Pu4C2Cl5 (space group Immm)
functional: r²SCAN
heat of formation: -1.73 eV per atom

NbCo3 (space group P63/mmc, #194)
functional: r²SCAN
heat of formation: -0.02 eV per atom
measured: NbCo3 (phase not stated): formation enthalpy = -14.1 kcal/mol (298 K)

Sr2Au2Bi (space group Cmmm, #65)
functional: r2SCAN+rVV10
heat of formation: -0.87 eV per atom

C6H15BrN3NaO3 (space group P31c, #159)
functional: r2SCAN+rVV10
heat of formation: -0.48 eV per atom